First-principles data

formula	space group	system	lab value	theory	result
Cd₄AlPTe₄	No. 4	-	-	r2SCAN+rVV10	mass density 5.35 g/cc; E_hull (compound itself excluded from the hull) 45 meV/atom; atomization energy per atom 2.78 eV atom⁻¹
Mo₃PN₄	No. 160	-	-	r2SCAN+rVV10	mass density 7.45 g/cc; E_hull (compound itself excluded from the hull) 9 meV/atom; atomization energy per atom 5.72 eV atom⁻¹; total density of states (TDOS) at E_F 0.29 per eV per atom
Cr2InAs3	P-6m2	-	-	r2SCAN+rVV10	mass density 6.64 g/cc; E_hull (compound itself excluded from the hull) 87 meV/atom; atomization energy per atom 3.53 eV atom⁻¹; total density of states (TDOS) at E_F 0.26 per eV per atom
Ca₂La₂NiTi₂N₆	No. 139	-	-	DFT (r2SCAN)	mass density 5.14 g/cc; E_hull (compound itself excluded from the hull) 26 meV/atom; atomization energy per atom 5.68 eV atom⁻¹; total density of states (TDOS) at E_F 0.22 per eV per atom
Pt₂ScInTe₅	No. 140	-	-	r2SCAN+rVV10	mass density 8.54 g/cc; E_hull (compound itself excluded from the hull) 299 meV/atom; atomization energy per atom 3.95 eV atom⁻¹; total density of states (TDOS) at E_F 0.63 per eV per atom
Ag₂HfVO₅	No. 33	-	-	r2SCAN+U	mass density 6.38 g/cc; E_hull (compound itself excluded from the hull) 111 meV/atom
CuMgNiCoSe₄	No. 194	-	-	r2SCAN+rVV10	mass density 6.22 g/cc; E_hull (compound itself excluded from the hull) 95 meV/atom; atomization energy per atom 3.86 eV atom⁻¹; total density of states (TDOS) at E_F 0.30 per eV per atom
GeIrO₄	No. 65	-	-	DFT (r2SCAN)	mass density 9.12 g/cc; E_hull (compound itself excluded from the hull) 7 meV/atom; atomization energy per atom 5.10 eV atom⁻¹; total density of states (TDOS) at E_F 0.23 per eV per atom
Cu₃VO₃	No. 4	-	-	r2SCAN+U	mass density 5.50 g/cc; E_hull (compound itself excluded from the hull) 163 meV/atom; total density of states (TDOS) at E_F 0.17 per eV per atom
Rb3NaFe12O20	F23	-	-	r2SCAN+U	mass density 3.69 g/cc
Nb₃N₄	No. 176	-	-	DFT (r2SCAN)	mass density 6.97 g/cc; E_hull (compound itself excluded from the hull) 49 meV/atom; atomization energy per atom 6.66 eV atom⁻¹; total density of states (TDOS) at E_F 0.18 per eV per atom
In₂₀As₉N₁₁	No. 4	spin-restricted	-	r2SCAN+rVV10	mass density 6.11 g/cc; atomization energy per atom 3.51 eV atom⁻¹; total density of states (TDOS) at E_F 0.004 per eV per atom
GeS2	P-3m1	-	GeS2 (orthorhombic, Fdd2): density 3.01 g/cm³ (298 K); GeS2 (phase not stated): cohesive energy 3.63 eV per atom (heats of formation)	DFT (r2SCAN)	mass density 3.61 g/cc; E_hull (compound itself excluded from the hull) 145 meV/atom; atomization energy per atom 3.52 eV atom⁻¹
Ti₅Co₂NiC₅	No. 123	-	-	DFT (r2SCAN)	mass density 5.76 g/cc; atomization energy per atom 6.49 eV atom⁻¹; total density of states (TDOS) at E_F 0.378 per eV per atom
KCuTe	No. 194	-	-	optB86b-vdW	mass density 4.51 g/cc
Cu₂MgSiTe₄	No. 121	-	-	DFT (r2SCAN)	mass density 5.15 g/cc; E_hull (compound itself excluded from the hull) 24 meV/atom; atomization energy per atom 3.25 eV atom⁻¹
Ti₅Cu₈Ga₃	No. 221	-	-	DFT (r2SCAN)	mass density 7.31 g/cc; atomization energy per atom 4.14 eV atom⁻¹; total density of states (TDOS) at E_F 0.481 per eV per atom
Na₃LiFe₄O₁₂	No. 148	-	-	DFT (r2SCAN)	mass density 3.89 g/cc; E_hull (compound itself excluded from the hull) 0 meV/atom; atomization energy per atom 4.40 eV atom⁻¹
Fe₄Rh₃Pd	No. 229	-	-	DFT (r2SCAN)	mass density 9.76 g/cc; atomization energy per atom 5.06 eV atom⁻¹; total density of states (TDOS) at E_F 0.832 per eV per atom
YRhCdSi	No. 62	spin-restricted	-	DFT (r2SCAN)	mass density 7.34 g/cc; atomization energy per atom 4.61 eV atom⁻¹; total density of states (TDOS) at E_F 0.354 per eV per atom
BaC2	Cmmm	-	BaC2 (tetragonal, I4/mmm): density 3.895 g/cm³ (X-ray)	DFT (r2SCAN)	mass density 4.56 g/cc; E_hull (compound itself excluded from the hull) 142 meV/atom; atomization energy per atom 5.75 eV atom⁻¹
FeNiAs	No. 129	-	-	DFT (r2SCAN)	mass density 8.13 g/cc; E_hull (compound itself excluded from the hull) 77 meV/atom; total density of states (TDOS) at E_F 0.69 per eV per atom
3R-NbSe₂	No. 160	-	NbSe2 (hexagonal, P63/mmc): density 6.3 g/cm³ (298 K)	r2SCAN+rVV10	mass density 6.17 g/cc; E_hull (compound itself excluded from the hull) -47 meV/atom; atomization energy per atom 5.07 eV atom⁻¹; total density of states (TDOS) at E_F 0.36 per eV per atom
ZrTaVO7	P2/c	-	-	r2SCAN+rVV10	mass density 5.23 g/cc; atomization energy per atom 6.99 eV atom⁻¹
SrNb₂O₅	No. 4	-	-	DFT (r2SCAN)	mass density 5.47 g/cc; E_hull (compound itself excluded from the hull) 16 meV/atom; atomization energy per atom 6.62 eV atom⁻¹; total density of states (TDOS) at E_F 0.10 per eV per atom
CoO	No. 12	-	CoO (NaCl structure, Fm-3m): density 6.438 g/cm³	r2SCAN+U	mass density 6.42 g/cc; E_hull (compound itself excluded from the hull) 34 meV/atom
Zr₄TaB₂	No. 59	-	-	DFT (r2SCAN)	mass density 7.87 g/cc; E_hull (compound itself excluded from the hull) 56 meV/atom; atomization energy per atom 6.58 eV atom⁻¹; total density of states (TDOS) at E_F 0.80 per eV per atom
V₉InSn₂	No. 123	-	-	DFT (r2SCAN)	mass density 7.18 g/cc; E_hull (compound itself excluded from the hull) 47 meV/atom; atomization energy per atom 4.31 eV atom⁻¹; total density of states (TDOS) at E_F 0.68 per eV per atom
Ga2TaTe5	P21/c	-	-	r2SCAN+rVV10	mass density 6.43 g/cc; E_hull (compound itself excluded from the hull) 33 meV/atom; atomization energy per atom 3.73 eV atom⁻¹; total density of states (TDOS) at E_F 0.04 per eV per atom
LaFe₄Al₈	No. 1	-	-	DFT (r2SCAN)	mass density 4.78 g/cc; E_hull (compound itself excluded from the hull) 53 meV/atom; atomization energy per atom 4.23 eV atom⁻¹; total density of states (TDOS) at E_F 0.43 per eV per atom
Sr5GeAs2	Pnma	-	-	DFT (r2SCAN)	mass density 3.55 g/cc; E_hull (compound itself excluded from the hull) 161 meV/atom; atomization energy per atom 3.25 eV atom⁻¹
CoPd₂ZrO₆	No. 1	-	-	r2SCAN+U	mass density 6.74 g/cc; E_hull (compound itself excluded from the hull) 53 meV/atom; total density of states (TDOS) at E_F 0.13 per eV per atom